AuInSe$_{2}$ (gold indium selenide) (space group I-42m) was studied in DFT-r2SCAN, where its bulk modulus equals 23 GPa.
H$_{\mathrm{i}}$ in Ag$_{2}$HgGeTeSe$_{3}$ (space group Cm) was studied in r2SCAN+rVV10, against HSE06's band edges, where its formation energy of interstitial H⁺ at the valence-band top equals 0.90 eV.
Within the study of doping limits (r2SCAN, against HSE06's band edges), HgGaSbTe (space group R3m) is found to have a n-type doping limit below the conduction-band bottom of -0.39 eV and a p-type doping limit above the valence-band top of 0.17 eV.
Within DFT-r2SCAN, the (100) surface of Ca$_{4}$SnN$_{4}$ (calcium tin nitride) (space group P-1) is found to have a surface energy of 1.12 J/m2.